## monoclinic ZrO2 (No. 14), Te dopant on an O site, charge -1, spin 1/2, on the O site with 3 Zr at a mean 2.09 Å, about C1 symmetry, nucleus: Zr with 7 O at 2.06 to 2.26 Å, 3.22 Å from the atom with the most spin
DD-PBE0 on HSE06 geometries results
remark: not checked against measurements
quadrupole coupling eQVzz/h of ⁹¹Zr: -32.3 MHz

## HfZrO4 (Pc), Al on Hf's site next to La on Zr's site, polar orthorhombic phase, Hf and Zr in alternate (001) planes, charge -1, spin 1/2, about C1 symmetry, nucleus: Zr with 7 O at 2.06 to 2.28 Å, 2.14 Å from the atom with the most spin
DD-PBE0 on HSE06 geometries results
remark: this charge is never the stable one
quadrupole coupling eQVzz/h of ⁹¹Zr: 30.2 MHz
net spin on the atom (in its Voronoi cell): -0.018 electrons